scalar-relativistic r2SCAN run on isolated system of one neutral xenon atom and one neutral cesium atom, μ < 0 if Cs is δ−, lowest-energy electronic solution found finished: electric dipole moment μ(r = 1.4 Å) = 0.05 D, electric dipole moment μ(r = 1.5 Å) = 0.11 D, electric dipole moment μ(r = 1.6 Å) = -0.31 D, electric dipole moment μ(r = 1.8 Å) = 0.35 D, electric dipole moment μ(r = 2 Å) = 0.79 D, electric dipole moment μ(r = 2.2 Å) = 0.86 D
PBE0-D3(BJ) run on gaseous Li(OtBu) finished: μ = 5.51 D, HOMO level = -5.86 eV, computed ΔE_HOMO-LUMO = 4.82 eV, zero point energy = 329.5 kJ mol⁻¹, S° at T = 298 K = 337 J/(mol K), wavenumber of the strongest IR-active mode in the harmonic approximation = 1291 cm^-1
ωB97M-V without VV10//ωB97X-D3(BJ) run on gaseous SiH2(PH3), name: dihydrido(phosphine)silicon finished: dipole moment μ = 3.60 D
ωB97X-D3(BJ) run on gaseous Hf(OSi(NH2)3)(CH3)Cp2 finished: μ = 0.73 D
ωB97M-V without VV10//ωB97X-D3(BJ) run on gaseous C2F5, name: pentafluoroethyl radical finished: dipole moment μ = 0.48 D
scalar-relativistic r2SCAN run on isolated system of one neutral beryllium atom and one neutral titanium atom, μ < 0 if Ti is δ−, lowest-energy electronic solution found finished: electric dipole moment μ(r = 1.3 Å) = 3.79 D, electric dipole moment μ(r = 1.4 Å) = 3.51 D, electric dipole moment μ(r = 1.5 Å) = 4.17 D, electric dipole moment μ(r = 1.6 Å) = 4.32 D, electric dipole moment μ(r = 1.8 Å) = 3.98 D, electric dipole moment μ(r = 2 Å) = 2.54 D
PBE0-D3(BJ) run on gaseous HfCl4(CO) finished: μ = 2.38 D, HOMO level = -9.36 eV, computed ΔE_HOMO-LUMO = 6.71 eV, zero point energy = 31.3 kJ mol⁻¹, S° at T = 298 K = 436 J/(mol K), wavenumber of the strongest IR-active mode in the harmonic approximation = 381 cm^-1
scalar-relativistic r2SCAN run on isolated system of one neutral carbon atom and one neutral potassium atom, μ < 0 if K is δ−, lowest-energy electronic solution found finished: electric dipole moment μ(r = 0.35 Å) = 0.61 D, electric dipole moment μ(r = 0.4 Å) = 0.10 D, electric dipole moment μ(r = 0.45 Å) = -0.74 D, electric dipole moment μ(r = 0.5 Å) = -1.78 D, electric dipole moment μ(r = 0.6 Å) = 0.44 D, electric dipole moment μ(r = 0.7 Å) = 0.84 D
ωB97M-V without VV10//ωB97X-D3(BJ) run on gaseous Zn(NHtBu), name: (tert-butylamido)zinc finished: dipole moment μ = 0.51 D
scalar-relativistic r2SCAN run on isolated system of one neutral yttrium atom and one neutral cadmium atom, μ < 0 if Cd is δ−, lowest-energy electronic solution found finished: electric dipole moment μ(r = 0.7 Å) = -5.20 D, electric dipole moment μ(r = 0.8 Å) = -4.56 D, electric dipole moment μ(r = 0.9 Å) = -4.76 D, electric dipole moment μ(r = 1 Å) = -5.29 D, electric dipole moment μ(r = 1.1 Å) = -5.84 D, electric dipole moment μ(r = 1.2 Å) = -6.29 D
ωB97M-V without VV10//ωB97X-D3(BJ) run on gaseous GaMe2(OEt), name: ethoxodimethylgallium finished: dipole moment μ = 1.56 D
PBE0-D3(BJ) run on gaseous HfHCl3 finished: μ = 0.23 D, HOMO level = -9.23 eV, computed ΔE_HOMO-LUMO = 7.09 eV, zero point energy = 25.6 kJ mol⁻¹, S° at T = 298 K = 350 J/(mol K), wavenumber of the strongest IR-active mode in the harmonic approximation = 1800 cm^-1
scalar-relativistic r2SCAN run on an isolated pair of neutral P and La atoms, lowest electronic state found, positive if the La end is positive finished: electric dipole moment μ(r = 2 Å) = 5.74 D, electric dipole moment μ(r = 2.2 Å) = 7.12 D
scalar-relativistic r2SCAN run on isolated system of one neutral silicon atom and one neutral calcium atom, μ < 0 if Ca is δ−, lowest-energy electronic solution found finished: electric dipole moment μ(r = 1 Å) = 4.16 D, electric dipole moment μ(r = 1.1 Å) = 4.61 D, electric dipole moment μ(r = 1.2 Å) = 5.12 D, electric dipole moment μ(r = 1.3 Å) = 5.62 D, electric dipole moment μ(r = 1.4 Å) = 6.06 D, electric dipole moment μ(r = 1.5 Å) = 6.42 D
PBE0-D3(BJ) run on gaseous Sn(NH2)(NMe2)3 finished: μ = 0.59 D, HOMO level = -5.75 eV, computed ΔE_HOMO-LUMO = 5.24 eV, zero point energy = 709.8 kJ mol⁻¹, S° at T = 298 K = 559 J/(mol K), wavenumber of the strongest IR-active mode in the harmonic approximation = 2954 cm^-1
PBE0-D3(BJ) run on gaseous SrEt2 finished: μ = 5.52 D, HOMO level = -4.60 eV, computed ΔE_HOMO-LUMO = 3.18 eV, zero point energy = 321.5 kJ mol⁻¹, S° at T = 298 K = 407 J/(mol K), wavenumber of the strongest IR-active mode in the harmonic approximation = 2904 cm^-1
ωB97M-V without VV10//ωB97X-D3(BJ) run on gaseous BiF5, name: bismuth pentafluoride finished: dipole moment μ = 0.00 D
scalar-relativistic r2SCAN run on an isolated pair of neutral V and Ta atoms, lowest electronic state found, positive if the Ta end is positive finished: electric dipole moment μ(r = 0.3 Å) = -0.12 D, electric dipole moment μ(r = 0.35 Å) = 1.30 D, electric dipole moment μ(r = 0.4 Å) = 1.53 D, electric dipole moment μ(r = 0.45 Å) = -1.42 D, electric dipole moment μ(r = 0.5 Å) = -3.41 D, electric dipole moment μ(r = 0.6 Å) = -3.90 D
ωB97M-V without VV10//ωB97X-D3(BJ) run on gaseous GeBr2I, name: dibromoiodogermyl radical finished: dipole moment μ = 0.98 D
PBE0-D3(BJ) run on gaseous SnMe3(acac), acac: acetylacetonato finished: μ = 1.68 D, HOMO level = -6.66 eV, computed ΔE_HOMO-LUMO = 5.47 eV, zero point energy = 578.3 kJ mol⁻¹, S° at T = 298 K = 554 J/(mol K), wavenumber of the strongest IR-active mode in the harmonic approximation = 1573 cm^-1
PBE0-D3(BJ) run on gaseous [Al(OEt)3]2 finished: μ = 0.13 D, HOMO level = -7.38 eV, computed ΔE_HOMO-LUMO = 7.14 eV, zero point energy = 1123.0 kJ mol⁻¹, S° at T = 298 K = 775 J/(mol K), wavenumber of the strongest IR-active mode in the harmonic approximation = 1210 cm^-1
PBE0-D3(BJ) run on gaseous Fe(C6H6)(cod), cod: 1,5-cyclooctadiene finished: μ = 1.51 D, HOMO level = -5.18 eV, computed ΔE_HOMO-LUMO = 4.92 eV, zero point energy = 752.2 kJ mol⁻¹, S° at T = 298 K = 446 J/(mol K), wavenumber of the strongest IR-active mode in the harmonic approximation = 2995 cm^-1
PBE0-D3(BJ) run on gaseous PMe2(nPr) finished: μ = 1.26 D, HOMO level = -6.29 eV, computed ΔE_HOMO-LUMO = 6.13 eV, zero point energy = 445.8 kJ mol⁻¹, S° at T = 298 K = 389 J/(mol K), wavenumber of the strongest IR-active mode in the harmonic approximation = 3118 cm^-1
scalar-relativistic r2SCAN run on isolated system of one neutral sulfur atom and one neutral tin atom, μ < 0 if Sn is δ−, lowest-energy electronic solution found finished: electric dipole moment μ(r = 1.2 Å) = 0.04 D, electric dipole moment μ(r = 1.3 Å) = -0.20 D, electric dipole moment μ(r = 1.4 Å) = -0.22 D, electric dipole moment μ(r = 1.5 Å) = -0.04 D, electric dipole moment μ(r = 1.6 Å) = 0.28 D, electric dipole moment μ(r = 1.8 Å) = 1.16 D